DFT results

At the DFT-HSE06 level, Ni5B2 in Cmmm (FM state) shows a computed band gap of 0.00 eV.

According to DFT-PBEsol, HgGaAlSe3Te in P1 has a computed band gap of 1.10 eV.